Simulation summary

Task: estimate the harmonic transition-state theory on rev-vdW-DF2 result for the reaction CH2CN* + O* → CHCN* + OH* on the Ni(111) surface (remark: this method missed its lab check on barriers).
Answer: log10 of the site-normalized forward rate constant in s⁻¹ at unit coverages, 200 °C -0.2, log10 of the site-normalized forward rate constant in s⁻¹ at unit coverages, 300 °C 2.1, log10 of the site-normalized forward rate constant in s⁻¹ at unit coverages, 400 °C 3.7 and lg(k_rev/s⁻¹) at 300 °C, site-normalised, unit coverages 5.0

Q: What does rev-vdW-DF2 give for Mo(C6H6)2 adsorbed on the Mo(321) surface (remark: this method missed its lab check on binding energies)?
A: The harmonic Gibbs free energy of adsorption at 10 Pa and 200 °C is -3.69 eV, the harmonic Gibbs free energy of adsorption at 10 Pa and 300 °C is -3.43 eV and the harmonic Gibbs free energy of adsorption at 10 Pa and 400 °C is -3.17 eV.

Q: What does ωB97M-V//ωB97X-D3(BJ) give for the gas-phase reaction Hf(N(CH3)2)3Cp + C6H5OH → Hf(OC6H5)(N(CH3)2)3 + CpH (second reactant: a molecular model of a phenolic hydroxyl; surface modeled: an oxidised carbon mask, or a resist)?
A: The ratio of the Eckart tunneling-corrected to the uncorrected rate constant for the highest TS at 100 °C is 2.2, the ratio of the Eckart tunneling-corrected to the uncorrected rate constant for the highest TS at 200 °C is 1.6, the ratio of the Eckart tunneling-corrected to the uncorrected rate constant for the highest TS at 300 °C is 1.4 and the ratio of the Eckart tunneling-corrected to the uncorrected rate constant for the highest TS at 400 °C is 1.3.

Task: estimate the PBEsol ΔSCF on r2SCAN+rVV10 geometries result for an O atom (bonded to 2 C) of gaseous dimethyl ether (Me2O) (gas phase, single molecule).
Answer: E_B(O 1s) (E_vac = 0, calibrated to one experimental line) 538.78 eV and O 1s CLS relative to O coordinated to 2 H in an isolated H2O molecule -1.12 eV

Task: estimate the r2SCAN on r2SCAN+rVV10 geometries result for an N atom (in a molecule with no bond to the surface; bonded to 2 N; accepting an H bond from O) of intact adsorbed benzotriazole on amorphous SiO2 with 4.1 OH per nm² (coverage 0.69 per nm²) (remark: one small patch, and a learned potential made the glass; the surface is metastable, as it has a lower form).
Answer: net Bader charge of the nitrogen atom in the ground state -0.10 e, Q_Bader of N (final state, incl. core-hole charge) -0.38 e and increase in the adsorbate's Bader electron population with the core hole (an overestimate of the charge transfer) 0.12

Task: estimate the ωB97X-D3(BJ) result for gaseous Ga(SiH3)⁺ (doublet, cation of: (silyl)gallium).
Answer: Ga-Si internuclear distance 2.622 angstrom

Q: What does GGA-PBEsol give for As on the In site in ZnInGaO4 (space group R3m) (ordered host, defect in charge state 0)?
A: The on-site spring constant k_min of arsenic in the most compliant direction is 8.7 eV/Å², the intermediate principal value of the onsite force-constant tensor Φ_ii of the arsenic atom is 10.7 eV/Å² and the maximum principal value of the onsite force-constant tensor Φ_ii of the arsenic atom is 11.5 eV/Å².

Q: What does optB88-vdW//rev-vdW-DF2 give for the surface reaction AlH(CH3)Cl_ads → AlH(CH3)_ads + Cl_ads on IrAl(110), Al/Ir termination (remark: this method puts whole depositions too far uphill; a bond is so stretched that an adsorbate may be little more than its pieces)?
A: The reaction energy with each species adsorbed separately is 0.31 eV.